[r2SCAN+rVV10] Si0.5Ge0.5(100), with OH on each dimer's Si and H on its Ge, on alternate sides of the row, after replacing 0.8 OH per nm² by Cl, 1.23 nm² cell (remark: from a provisional projection; one random arrangement of the alloy): Cl-Ge ICOHP (avg.), added Cl attached to 1 Ge = -5.37 eV, average Cl–Ge ICOBI of added Cl atoms coordinated to 1 Ge = 0.77